strontium beryllium phosphide (Sr2BeP2) (Cmc2_1, orthorhombic), (100) surface, 3.9 Å film
functional: HSEsol+SOC
computed min. direct gap: 2.142 eV